CoNi₂Si₅V (Imm2, orthorhombic), (100) surface, 7.6 Å thick film / DFT-PBEsol / surface energy 1.86 J/m²